PbIn2O4 (space group R-3m, no. 166) | r2SCAN+rVV10 | D(E) averaged from about 0.2 eV below to about 0.2 eV above EF 0.115 states/eV per atom
CaHgGe (space group P4/nmm, no. 129) | LDA (VWN) | D(E) averaged from about 0.2 eV below to about 0.2 eV above EF 0.308 states/eV per atom
Cu3Se2 (space group R32), on the lattice of Pd3Se2 | LDA | D(E) averaged from about 0.2 eV below to about 0.2 eV above EF 1.009 states/eV per atom
HfZr2Ag (space group P4/mmm, no. 123), under biaxial strain of +2% in the (110) plane | AM05 | D(E) averaged from about 0.2 eV below to about 0.2 eV above EF 0.850 states/eV per atom | Fermi-surface average of vF 2.605 10⁵ m/s
CoRuP2 (space group P2_1/m, no. 11), +0.5% [010] uniaxial strain | r²SCAN | D(E) averaged from about 0.2 eV below to about 0.2 eV above EF 0.286 states/eV per atom | strain energy per atom 0.188 meV atom⁻¹ | uniaxial stress σ (positive in tension) 1.197 GPa
Mn2Hf3Si4 (space group C2/m, no. 12), under biaxial strain of +0.75% in the (001) plane | PBEsol | D(E) averaged from about 0.2 eV below to about 0.2 eV above EF 0.557 states/eV per atom | strain energy per atom 1.795 meV atom⁻¹ | average in-plane stress (σxx + σyy)/2 (tensile > 0) 2.600 GPa
NbMoN2 (space group R-3m, no. 166), 6 GPa | r²SCAN | D(E) averaged from about 0.2 eV below to about 0.2 eV above EF 0.652 states/eV per atom | Fermi-surface average of vF 5.408 10⁵ m/s
CrCo2Sn (space group Fm-3m, no. 225) | optB86b-vdW | D(E) averaged from about 0.2 eV below to about 0.2 eV above EF 0.641 states/eV per atom | Fermi-surface average of vF 1.777 10⁵ m/s | spin polarisation in the vicinity of the Fermi level 94.39 % | largest on-site spin moment 2.234 μ_B
PbHgTe2 (space group P4/mmm, no. 123) | vdW-DF-C09 | D(E) averaged from about 0.2 eV below to about 0.2 eV above EF 0.506 states/eV per atom
Co5CuAl4 (space group P4/mmm, no. 123), 10 GPa | PBEsol+SOC | D(E) averaged from about 0.2 eV below to about 0.2 eV above EF 0.716 states/eV per atom | largest on-site spin moment 0.032 μ_B
Ta3Pd (space group Cmmm, no. 65), 4 GPa | MN12-L | D(E) averaged from about 0.2 eV below to about 0.2 eV above EF 0.901 states/eV per atom | Fermi-surface average of vF 4.211 10⁵ m/s
FeCuAs2O6 (space group R3, no. 146) | HLE17 (remark: doubtful) | D(E) averaged from about 0.2 eV below to about 0.2 eV above EF 0.183 states/eV per atom | spin polarisation in the vicinity of the Fermi level 99.93 % | largest on-site spin moment 3.463 μ_B
CaScTl6 (space group P4/mmm, no. 123) | PBEsol | D(E) averaged from about 0.2 eV below to about 0.2 eV above EF 0.647 states/eV per atom
TaTiSi (space group P4/nmm, no. 129), fixed ZrTiSi cell | mBEEF | D(E) averaged from about 0.2 eV below to about 0.2 eV above EF 0.530 states/eV per atom
GdPt3Ge (space group P4mm, no. 99), fixed ScPt3Ge cell | HSE06 | D(E) averaged from about 0.2 eV below to about 0.2 eV above EF 0.323 states/eV per atom | spin polarisation in the vicinity of the Fermi level -7.67 % | Voigt–Reuss–Hill shear modulus 68.50 GPa | polycrystalline Young's modulus (Hill) 179.5 GPa | C11 245.0 GPa | C12 145.3 GPa
PtTa2S4Se2 (space group C2/m), at 1.5 GPa | rev-vdW-DF2 | D(E) averaged from about 0.2 eV below to about 0.2 eV above EF 0.156 states/eV per atom